molybdenum silicide MoSi2, crystal surface cut parallel to the (2 1 -3) plane, C11b structure, unreconstructed, vicinal to (110); r2SCAN+rVV10 on rescaled PBEsol geometries (remark: not checked against measurements); vacuum work function: 4.24 eV
tungsten silicide WSi2, (110) face, C11b structure, unreconstructed; LDA on rescaled PBEsol geometries (remark: not checked against measurements); vacuum work function: 4.56 eV